Li2SiO3 (space group Cmc21) | r²SCAN + spin-orbit coupling | SOC-induced valence-band spin splitting: 0.00 meV | spin-orbit-induced spin splitting in the conduction band: 0.00 meV